First-principles data

Formula; Symmetry; System; Theory; Result
MnCo2Pb intermetallic; Fm-3m, No. 225; cell parameters taken from MnCo2Sn; WC; "electronic density of states near the Fermi level (within about 0.2 eV) 0.350 states/eV per atom; Fermi velocity averaged over the Fermi surface 5.391 10⁵ m/s; spin polarization P close to the Fermi level 69.24 %; highest spin moment of any atom 3.170 Bohr magnetons"
beryllium zinc telluride (BeZnTe2); Pm, No. 6; 50% unlike-species pairs, Pm ordering; r²SCAN; E_form -0.49 eV atom⁻¹